Simulation summary

CaCoGe₂ (Cmcm) was studied in r2SCAN, where its reflectivity (450 nm) equals 43 %, its reflectivity (550 nm) equals 40 %, its reflectivity (633 nm) equals 42 % and its reflectivity (650 nm) equals 43 %.

Within r2SCAN, Ca₂ZrS₄ (Pbam) is found to have an energy separation ΔE to the next valence band of 0.17 eV.

Within r2SCAN+U, CsGaNpBr₆ (P312) is found to have an on-site magnetic moment m_Np of 3.01 μ_B and an on-site magnetic moment m_Br of -0.03 μ_B.

CaPbMgCl6 (P-31c) was studied in r2SCAN shifted to the HSE06 gap with spin–orbit coupling, where its direct optical absorption onset E_onset at 1 μm⁻¹ equals 4.24 eV, its computed absorption threshold measured from the band-gap energy equals 0.04 eV, its direct optical absorption onset E_onset at 10 μm⁻¹ equals 4.49 eV, its α_direct at λ = 589 nm equals 0.00 per μm and its limiting efficiency of a 0.5-micrometre-thick solar cell based on the direct absorption spectrum equals 0.0 %.

Within r2SCAN+rVV10, C₁₆H₁₀Fe₄O₁₂S₄ (P1̄) is found to have a number of electrons in occupied 2p states per O atom of 4.4, a normalized first moment of the occupied O 2p projected density of states about the VBM of -6.32 eV, a number of electrons in occupied 3p states per S atom of 4.1 and a normalized first moment of the occupied S 3p projected density of states about the VBM of -3.00 eV.

Y₆BiP₃Se₂ (C2/m) was studied in r2SCAN, where its atomic volume equals 24.6 A^3/atom.

Within r2SCAN, MgNi4P2 (P42/mnm) is found to have a B0 of 175 GPa.

Within r2SCAN+U, CsMn(HSO₄)(SO₄)·2H₂O (P1) is found to have an electron effective mass along a direction 16° from [11̄0] of 0.50 m_e, an electron effective mass along a direction 6° from [110] of 0.52 m_e and a conduction-band effective mass at 15° from the normal to the (001) plane of 0.53 m_e.

Within r2SCAN, LaZn₃As₃ (R3̄) is found to have an effective mass of electrons of 0.55 m_e.

Within r2SCAN, GdMoC₂ (Pnma) is found to have a number of electrons in occupied 5d states per Gd atom of 2.1, a number of electrons in occupied 4f states per Gd atom of 7.1, an occupied Gd 4f band center relative to the Fermi level of -4.27 eV, a number of electrons in occupied 4d states per Mo atom of 4.8, a number of electrons in occupied 2p states per C atom of 3.1 and an occupied C 2p band center relative to the Fermi level of -3.32 eV.

Y₂PtAuGa₄ (Amm2) was studied in r2SCAN, where its DOS at EF equals 0.23 per eV per atom.

Li₂UBr₆ (C2/m) was studied in r2SCAN+U, where its B0 equals 12 GPa.

Within r2SCAN with spin–orbit coupling, Cs₂Ti(IO₃)₆ (R3̄) is found to have a r2SCAN band gap with spin-orbit coupling of 3.05 eV.

Within r2SCAN+U+rVV10, CdI2-type manganese diiodide is found to have a magnitude of ms(Mn) with SOC of 4.63 μ_B.

Mg₅Pd₆P (Cmmm) was studied in r2SCAN, where its ε1 at 633 nm equals -6.7 and its imaginary part of the dielectric constant at a wavelength of 633 nm equals 11.

Within r2SCAN, TaPd3Au (C2/m) is found to have a computed SOC-corrected band gap of 0.00 eV.